First-principles data

At the GGA-PBEsol level, Al4BaGe2Si [P4/mmm] shows an elastic stiffness constant C33 of 67.55 GPa, an elastic stiffness constant C44 of 11.22 GPa, a Hill-averaged Poisson ratio of 0.363, a v_L (polycrystal) of 4.107 km s⁻¹, a transverse wave speed c_T in a polycrystalline solid of 1.902 km s⁻¹ and an elastic Debye temperature θ_D of 229.8 K.
At the optPBE-vdW level, Ga2SeTe2 [R-3m] shows an elastic stiffness constant C33 of 32.04 GPa, an elastic stiffness constant C44 of 6.13 GPa and a Hill-averaged Poisson ratio of 0.375.